{"compound": "Pd2AuZn", "space_group": "Fm-3m", "method": "r²SCAN", "electrons per atom (filled shells, Pd 4d)": 9.5, "band centre from the Fermi level (filled shells, Pd 4d) [eV]": -2.77, "electrons per atom (filled shells, Au 5d)": 9.8, "band centre from the Fermi level (filled shells, Au 5d) [eV]": -4.39, "electrons per atom (filled shells, Zn 3d)": 10, "band centre from the Fermi level (filled shells, Zn 3d) [eV]": -7.28}